Computed values

We ran ωB97M-V/C-PCM//B3LYP-D4 on the breaking of the Ge-Si bond in a cluster model of SiGe, GeF$_{3}$-SiH$_{3}$, on reaction with F⁻ in the aqueous phase (3 added explicit waters, c(etchant) = 1 mol/L, associative path instead of the lowest path located) (remark: this method missed its lab check; rough, as a constrained structure stands in for a saddle; ωB97M-V's barriers for Ge and SiGe are far above those from measured etch rates) and found that its ΔG‡ at 25 °C (maximum rise in G from the reactants or any prior minimum) is 165.6 kJ mol⁻¹.

We ran r2SCAN ΔSCF on r2SCAN+rVV10 geometries on an F atom (bonded to 3 Cu of the surface) of reacted GeF4 (split into F3Ge (on Cu) and F (on Cu)) on bare Cu(111) (coverage 1.14 per nm²) (remark: not checked against measurements; other products may be lower) and found that its chemical shift of the fluorine 1s binding energy relative to fluorine bonded to germanium in GeF$_{4}$ vapour, corrected by adding the work function of the adsorbate-free surface is -5.93 eV, its F 1s XPS shift due to initial-state effects, relative to Ge-bound F in GeF$_{4}$ vapor, after adding the work function of the surface without adsorbate is -1.79 eV and its final-state component ΔE$_{final}$ of the F 1s shift from F bonded to Ge in GeF$_{4}$ gas, after addition of the work function of the surface without adsorbate is -4.14 eV.

We ran PBEsol ΔSCF on r2SCAN+rVV10 geometries on an N atom (in C6H18N3Sn; bonded to 2 C and Sn, and to Ru of the surface) of reacted Sn(NMe2)4 (split into C6H18N3Sn (on Ru) and C2H7N (with H from the slab, with no bond to the surface)) on Ru(0001), with a full layer of H in fcc hollows (coverage 0.99 per nm²) (remark: its lab check passed, but had no case like this; other products may be lower) and found that its N 1s XPS peak position on a Fermi-referenced binding-energy scale calibrated with one measured line is 397.79 eV.

We ran ωB97M-V//ωB97X-D3(BJ) on the gas-phase dissociation InH(NH2)⁻ → In(NH2) + H⁻ (remark: not checked against measurements; a structure keeps a stray imaginary mode) and found that its energy of dissociation at 0 K is 1.85 eV.

When molybdenum diffusion by exchange with a vacancy in Ti$_{5}$Si$_{3}$ (P6$_{3}$/mcm) (on the Ti sublattice, in a pair with one Ti vacancy) is calculated with PBEsol on r2SCAN geometries (remark: not checked against measurements), the solute–vacancy binding energy (positive = attractive) is 0.04 eV.

When interstitial fluorine ($\mathrm{F_{i}}$) diffusion in Nb (Im$\bar{3}$m) (path: the lowest for long-range travel) is calculated with DFT (r2SCAN) (remark: an unconfirmed saddle), the migration barrier is 0.56 eV.

When the reaction MoO2Cl2* → MoO2Cl* + Cl* on Mo(110) precovered with 7.1 NH per nm² (1.12 nm² cell) is calculated with harmonic transition-state theory on rev-vdW-DF2 (remark: this method missed its lab check on clean surfaces' barriers; the layer rearranges into a higher form than its reference, and a lower one may exist; an adsorbed state may be short-lived; it may split as it lands; the layer has a lower arrangement that the search missed; the search may have missed a lower arrangement of the layer; may be too fast, as any rise to the separated fragments isn't counted), the log10 of the forward rate constant in s⁻¹ at 200 °C is 10.0, the log10 of the forward rate constant in s⁻¹ at 300 °C is 10.5 and the log10 of the forward rate constant in s⁻¹ at 400 °C is 10.9.

When Rh (Fm$\bar{3}$m) (tensile axis ∥ [111], all other σ$_{ij}$ = 0) is calculated with DFT (r2SCAN), the tensile modulus at low strain is 481 GPa.